Calculated properties

| Compound | Space group | Case | Theory | Remark | Result |
|---|---|---|---|---|---|
| Ge₇Si₃ | P1, triclinic | neutral V_{Ge} (site 2 of 7), supercell of 30 atoms | DFT (PBE) | - | mean outward shift of the defect site's first shell of neighbours -0.336 Å; largest shift of a host atom 0.352 Å |
| Hf₃ZrN₄ | Pm3̄m, cubic | Sn_{Zr}, 1-in-4 replacement | PET-MAD-S 1.6 (machine-learned potential) | - | substitution energy 5.62 eV |
| Mo3WS8 | Imm2 | neutral W-on-Mo antisite (site 1 of 2), 24-atom cell | HSE06@PBE | - | theoretical widest gap near the Fermi level 1.393 eV; theoretical gap between filled and empty levels 1.393 eV |
| beta-bismuth monoiodide | - | neutral V_{I} (site 2 of 2), bismuth-rich, 24 atoms/cell | PBE+D3(BJ) | doubtful | formation energy 1.16 eV |